## Sn for Si in plane 3 (site 1, with 1 Ge and 3 Si as neighbours) at a contact of amorphous Ti0.50(Si,Ge)0.50 on Si0.5Ge0.5, wide sample 10
a tunnelling model on r²SCAN (VASP, relaxed) results
log10(contact resistivity in ohm-cm²): -8.80

## oxygen on Pd(111), after 30 L of O2 at 400 K
PET-MAD (a learned potential) results
differential O adsorption energy at the final coverage: -0.945 eV
integral adsorption energy per O atom: -1.74 eV

## O/Co(1 ML)/Cu(111) (ε = +7.5%)
the mean of r²SCAN and BEEF-vdW results
oxygen adsorption energy (θ = 1/4 ML): -3.56 eV
perpendicular stretch frequency ν⊥ of O adatoms at 1/4 ML: 378 cm^-1
ΔE for exchanging the top two layers in the presence of oxygen: 0.57 eV/atom

## In substituting for Si in plane 1 (site 2, 1 Ti, 1 Ge and 3 Si neighbors) of the amorphous Ti0.50(Si,Ge)0.50/Si0.5Ge0.5 interface (wide sample 9)
PET-MAD (a learned potential, unrelaxed) results
segregation energy with respect to a bulk site: -0.565 eV

## Σ13(320) Mo grain boundary with S at interstitial site 1 and S substituted at the loose site
PET-MAD (a learned potential) results
per-defect segregation energy: -1.83 eV
excess volume per unit area: 0.788 Å

## O2 on a one-atom-thick Re overlayer on Ir(111) (strained by -3.6%, O adatoms at 3/4 ML)
BEEF-vdW (Quantum ESPRESSO) results
remark: may be unconverged
surface work function (WF) before interaction with the incident O2: 6.57 eV

## phosphorus replacing silicon at site 1 (surrounded by 2 Ge and 2 Si) in atomic layer 4 of sample 1 of an amorphous Ti0.62(Si,Ge)0.38 contact on Si0.5Ge0.5
r²SCAN (VASP, unrelaxed, k points: 4) results
segregation energy with respect to a bulk site: -0.504 eV
electron Schottky barrier shift ΔφBn: -0.752 eV

## B-doped W Σ13(510) grain boundary (configuration 2, interstitial site 1)
PET-MAD (a learned potential) results
per-defect segregation energy: -3.57 eV
excess volume per unit area: 0.314 Å